First-principles data

Crystal  System  Theory  Remark  Result
β-Si3N4(10-10) slab whose bare face has undergone 4.5 (2 N → 3 O) substitutions per nm²  1.32 nm² surface cell  r2SCAN+rVV10  a rebuilt layer, which a real surface needn't reach; from a provisional projection; the slab may be too thin  mean ICOHP of the intact back bonds to N before the modification (surface Si bonded to 1 O of the added atoms) -8.53 eV; mean ICOHP of the intact back bonds to N after the modification (surface Si bonded to 1 O of the added atoms) -8.17 eV
AlN(10-10), with one F on each top Al and one H on each top N, after replacing 4.3 N per nm² by 3 F each  0.93 nm² surface cell  r2SCAN+rVV10  a rebuilt layer, which a real surface needn't reach; from a provisional projection  mean ICOHP of the intact back bonds to N before the modification (lifted surface Al bonded to 2 F of the added atoms) -5.60 eV; mean ICOHP of the intact back bonds to N after the modification (lifted surface Al bonded to 2 F of the added atoms) -4.84 eV